Simulation summary

formula & symmetry & case & functional & remark & result & measured \\
\hline
ScHf4NbSi4 & Pm & - & r2SCAN meta-GGA & - & D_calc 9.02 g/cm^3; E_compound − E_competing phases 35 meV per atom; cohesive energy per atom 6.27 eV per atom; total DOS at the Fermi energy 0.64 per eV per atom & - \\
monoclinic thallium niobium oxide (TlNbO4) & P2/c & - & r2SCAN meta-GGA & - & ΔE_f -2.04 eV per atom & - \\
hexagonal Zr-Rh-Sn compound ZrRhSn(11-22) & P-62c & another cut & r2SCAN meta-GGA & - & surface formation energy 1.49 J/m^2 & - \\
cubic Mn-Ni-Rh-In compound MnNiRhIn & F-43m & - & r2SCAN meta-GGA & - & magnetic moment per atom 1.26 μ_B/atom & - \\
α'-Sr2SiO4 & Pnma & - & r2SCAN meta-GGA & - & ΔE_f -3.29 eV per atom & formation enthalpy -2305 kJ/mol (orthorhombic, 298 K) \\
LiAlSeS & Pmm2 & - & r2SCAN+rVV10 & - & D_calc 2.88 g/cm^3; E_compound − E_competing phases 30 meV per atom; cohesive energy per atom 4.11 eV per atom & - \\
tetragonal Mn-Ga compound MnGa3 & P4_2/mnm & - & r2SCAN, harmonic & - & minimum optical phonon frequency at q = 0 (r2SCAN, imaginary given as negative) 48 cm⁻¹; highest Γ-point phonon frequency without LO-TO splitting (r2SCAN) 329 cm⁻¹; DFT (r2SCAN) frequency of the lowest-lying period-doubling lattice mode (imaginary taken as negative) 49 cm⁻¹; largest-magnitude imaginary frequency in the r2SCAN phonon spectrum (shown as negative, 0 if none) 0 cm⁻¹; highest lattice vibrational frequency from the r2SCAN meta-GGA 339 cm⁻¹; average phonon frequency ⟨ω⟩ calculated with r2SCAN 165 cm⁻¹ & - \\
cubic BiYSrBaO6 & F-43m & - & r2SCAN meta-GGA & - & ΔE_f -2.62 eV per atom & - \\
cubic BiLi3 & Fm-3m & - & r2SCAN meta-GGA & - & D_calc 5.07 g/cm^3; cohesive energy per atom 2.38 eV per atom & density 4.98 g/cm³ (cubic) \\
MgTi2O4 & R3m & - & r2SCAN meta-GGA & - & magnetic moment per atom 0.00 μ_B/atom & - \\
cubic SiF4 & I-43m & - & derived from diffusion Monte Carlo on cohesion (with LDA's fixed nodes) and from the RPA on formation and cohesion (on r2SCAN's orbitals) & - & cohesive-energy deficit in the random-phase approximation (RPA) 0.27 eV per atom & - \\
Tb2Cr2C3 & C2/m & - & r2SCAN meta-GGA & 4f moments left out & maximum on-site magnetic moment 0.77 μB; μ_0M_s 0.00 T; magnitude of the spin polarisation P at the Fermi energy 0.00 %; magnetic energy difference ΔE = E_other − E_FM (lowest-energy other order) -9 meV per magnetic atom & - \\
ZnFe(CO3)2 & R-3 & - & r2SCAN+U & - & E(lowest collinear) − E(spin spiral) 0.0 meV per magnetic atom; angle away from parallel or antiparallel alignment for the spiral's nearest rotating spins 0.00 deg; twist rate of the spin spiral 0 ° per nm & - \\
chalcopyrite SnZnP2 & - & - & r2SCAN meta-GGA & - & D_calc 4.52 g/cm^3; E_compound − E_competing phases -26 meV per atom; cohesive energy per atom 3.15 eV per atom & density 4.53 g/cm³ (chalcopyrite, from lattice constants) \\
Hf3AsN & Cmcm & - & r2SCAN meta-GGA & - & D_calc 12.97 g/cm^3; E_compound − E_competing phases -18 meV per atom; cohesive energy per atom 6.68 eV per atom; total DOS at the Fermi energy 0.28 per eV per atom & - \\
C1b PtMnSb & - & - & r2SCAN meta-GGA & - & D_calc 10.30 g/cm^3; E_compound − E_competing phases -40 meV per atom; cohesive energy per atom 4.43 eV per atom; total DOS at the Fermi energy 0.30 per eV per atom & density 10.38 g/cm³ (C1b, slowly cooled from 850 C, ordered) \\
alpha-MoMnO4(010) & - & - & r2SCAN meta-GGA & - & surface formation energy 0.36 J/m^2 & - \\
monoclinic Ta2O9Te2 & P2_1/c & - & G0W0@HSE06 & - & lowest direct HSE06+G0W0 bandgap 5.61 eV; minimum direct gap minus fundamental gap (G0W0 on HSE06) 0.00 eV & - \\
tetragonal Pd2LaGeSb & P4/nmm & - & r2SCAN meta-GGA & - & modulus of rigidity 36 GPa; modulus of elasticity in tension 97 GPa & - \\
trigonal Ti-Mo-Ga compound Ti3MoGa2(11-20) & P-3m1 & - & r2SCAN meta-GGA & - & vacuum work function 4.53 eV & - \\
cubic tantalum iron germanide (Ta6Fe16Ge7) & Fm-3m & - & r2SCAN meta-GGA & - & modulus of rigidity 65 GPa; modulus of elasticity in tension 173 GPa & - \\
tetragonal lithium ruthenium hydride (Li4RuH5) & I4/m & - & r2SCAN meta-GGA & - & ΔE_f -0.44 eV per atom & - \\
tetragonal Mg4TeSe2S & I-42m & - & r2SCAN meta-GGA & - & ΔE_f -1.39 eV per atom & - \\
trigonal lithium magnesium aluminum hydride (LiMgAlH6) & P321 & species: H2, floor: H2 0.35 & r2SCANh & - & average energy required to remove all H2 0.65 eV per molecule; maximum mass loss as H2 9.41 % & - \\